With HSE06-D3(BJ)//r2SCAN+rVV10, we obtain for the etch step (*O)2Si(OH)2 + H2O(g) → (*O)Si(OH)3 + *OH (H2O breaking the Si-O back bond; once the site has reacted with 1 H2O) on amorphous Si2N2O with 1.7 NH2, 3.4 OH and 3.4 NH per nm² (at the Si that starts bonded to O at 1.60, O at 1.63, O at 1.63 and O at 1.63 Å, whose 1.60 Å bond breaks, 1.18 nm² cell) (remark: one patch of a glass that a learned potential made; one site of one small amorphous model; the surface is metastable, as it has a lower form) a calculated thin-slab bandgap (before the etch step, surface states included) of 5.28 eV, a highest occupied orbital energy of the initial slab on the absolute vacuum scale of -6.56 eV, a lowest unoccupied level of the slab relative to the vacuum level before reaction of -1.28 eV and a calculated electronic gap of the thin slab model at the TS geometry, counting surface states of 5.27 eV.
Calculations on an O atom (bonded to 1 Ga and 2 Zn; to 1 Ga and 3 Zn without the defect; 2.70 Å from the defect) at an O vacancy holding two H (charge 0; as two H on metals; the missing O was bonded to 2 Ga and 1 Zn; nearest metals Ga at 1.8 Å, Zn at 2.0 Å, Ga at 2.8 Å, Zn at 3.2 Å and Zn at 3.3 Å) in amorphous Ga-Zn oxide (Ga:Zn = 1:5) with LAK on r2SCAN geometries (remark: such values missed their lab check; a learned potential made the glass; includes a lasting rearrangement of the glass) yield a NQCC C_Q for ¹⁷O of 4.00 MHz.
With LC-ωPBE-D3(BJ)/SMD//B3LYP-D4, we obtain for hydrolytic cleavage of the germanium–oxygen bond of the GeO2 model compound Ge(OGeH3)(OH)2-OGeH3 by H3O⁺ in aqueous acid (1 M etchant, 3 more waters treated explicitly, associative channel, distinct from the lowest-lying path found) (remark: this method missed its lab check; probably too high, as the hydronium must stay beside the bond) a free energy of activation ΔG_act (25 °C, max. rise from reactants or any prior minimum) of 55.3 kJ/mol.
Calculations on one Ar atom in Sc2O3 in non-crystalline form (at one cell's bottleneck, in a ring of 4 Sc and 4 O atoms, centred 1.15 Å from the nearest atom of the undisturbed glass, closest contact Ar to O 2.44 Å) with PBE0-D3(BJ) on r2SCAN+rVV10 geometries (remark: not checked against measurements; a learned potential made the glass; bonds of the glass change; a lower path may be missing) yield a permeation activation energy EP (maximum along the most favorable pathway through the glass, measured from the free gas) of 4.39 eV and an Ea for diffusion (highest transition state on the easiest route through the glass vs. the most stable site) of 3.18 eV.
With DFT-r2SCAN, we obtain for the gallium–vacancy complex (Ga_Zn–V_Zn) in wurtzite ZnO (#186) (total magnetization (μB): 1 for q = 0, 0 for q = -1) (remark: such energies were too low in their lab check) a vertical optical emission energy, conduction band to defect, charge 0 before capture of 0.70 eV, a vertical optical transition energy for electron ionization at q = -1 of 1.24 eV and a vertical photoionization energy for hole emission from charge state 0 of 0.56 eV.
Calculations on the reaction H2* → 2 H* on Rh(111) precovered with 1.9 hfac per nm² (1.57 nm² cell, hfac: hexafluoroacetylacetonate) with harmonic transition-state theory on rev-vdW-DF2 (remark: this method missed its lab check on clean surfaces' barriers) yield a log10 of the reverse rate constant in s⁻¹ at 300 °C, per site at unit coverages of 9.3 and a decadic logarithm of the reactive sticking coefficient at 300 °C in the absence of blocking by the layer of 0.0.
With r2SCAN with semicore states, we obtain for an O atom (bonded to 4 In at 2.18 to 2.26 Å) in a-InZnO (In:Zn = 2:1) (pristine structure from quench run 4) (remark: such values missed their lab check; a learned potential made the glass) a NQCC C_Q for ¹⁷O of 1.97 MHz.
Calculations on a potassium interstitial defect in zircon-type HfSiO4 (in the energetically most favorable arrangement on its migration route) with DFT-r2SCAN (remark: not checked against measurements) yield a relaxation volume of the defect with charge +1, electron chemical potential at the VBM of 15.0 Å³ and a relaxation volume for q = +1, EF at the CBM of 19.0 Å³.
With ωB97M-V/C-PCM//B3LYP-D4, we obtain for the breaking of the Zr-O bond in a cluster model of ZrO2, Zr(OH)3-OZr(OH)3, on reaction with OH⁻ in the aqueous phase (explicit solvation by 3 extra waters, 1 molar etchant, hydrolytic mechanism) (remark: this method missed its lab check; includes the metal's uptake of water; the metal may hold too few waters; forms with a further bridge, which can be much lower, were left out) a Gibbs free energy of the reactant complex relative to the separated reactants at 25 °C of -172.4 kJ/mol and a relative Gibbs free energy of the Zr–O cleavage TS at 25 °C (separated reactants = 0) of -123.4 kJ/mol.
Calculations on an O atom (bonded to 3 Ga; 3.90 Å from the defect) at interstitial H (charge -1; as a hydroxyl; nearest metals Ga at 2.4 Å, Ga at 2.4 Å, Ga at 2.7 Å, Zn at 2.8 Å and Ga at 3.1 Å) in a-GaZnO (Ga:Zn = 2:1) with LAK on r2SCAN geometries (remark: such values missed their lab check; a learned potential made the glass; metals trap two of the electrons; includes a lasting rearrangement of the glass) yield a NQCC C_Q for ¹⁷O of 5.10 MHz.
With r2SCAN+rVV10, we obtain for Ta_2/β-Si3N4(0001) (bare surface) (minimum-energy configuration found, non-reacted with the surface) (remark: this method missed its lab check; the surface is metastable, as it has a lower form; the flat form isn't level) a formation energy per atom with respect to bulk metal of 0.66 eV and an E_bind per atom, free-atom reference (positive = stable) of 7.64 eV.
With DFT-PBEsol, we obtain for the fcc Cu Σ13 (320)[001] symmetric tilt grain boundary containing P (Γ = 1/0.69 atoms/nm²) (remark: only its sign in r2SCAN was checked against measurements) a change in ideal work of separation per segregant atom, Rice-Wang thermodynamic model, segregant remaining at its as-fractured site (negative if embrittling) of -0.45 eV.
Calculations on an added F atom (bonded to 1 Si at 1.61 Å; 0.4 Å into the amorphous InGaZnO4 from the interface) at an O vacancy with added H and F (charge +2; 0.3 Å into the amorphous InGaZnO4 from the interface) in a stack of all-amorphous SiO2-on-InGaZnO4 stack with r2SCAN ΔSCF on HSE06 geometries (remark: atoms' shifts narrowly missed their lab check; one small model of the interface; includes a wider rearrangement of the stack) yield a F 1s peak position (binding energy, amorphous InGaZnO4 VBM at zero, calibrated to one experimental peak) of 685.26 eV.
With ωB97M-V//ωB97X-D3(BJ), we obtain for the gas-phase reaction of Mo(CH2CHCHCH2)2 with CH4 giving the oxidative-addition product MoH(CH2CHCHCH2)2(CH3) (remark: this method missed its lab check on activation energies) an activation enthalpy at 298 K relative to the separated reactants on the triplet surface of 105.3 kJ/mol.
Calculations on the calcium–iron complex (Ca_Ga–Fe_Ga) in β-Ga2O3 (charge +1, spin 3/2, on the Ga site with 6 O at a mean 2.00 Å and the Ga site with 6 O at a mean 2.00 Å, about C1 symmetry, nucleus: O with 1 Fe at 1.91 Å and 3 Ga at 1.91 to 2.25 Å, 1.91 Å from the atom with the most spin) with r2SCAN on HSE06 geometries (remark: the ground state is unsure; in a test radical the isotropic part was over 25% off the all-electron value) yield an isotropic ¹⁷O HFCC of -1.28 MHz and an electron–nuclear dipolar coupling constant T for ¹⁷O (A∥ = A_iso + 2T) of 3.37 MHz.
Calculations on O3 on O-precovered Pt(111) (quarter monolayer, fcc hollows, 2×2 periodicity) (molecularly adsorbed at 0.94 per nm²) with rev-vdW-DF2 (remark: at best metastable, as a reacted form is lower in r2SCAN+rVV10; a bond of the surface opens) yield a shortest adsorbate–surface O–Pt distance of 2.03 Å.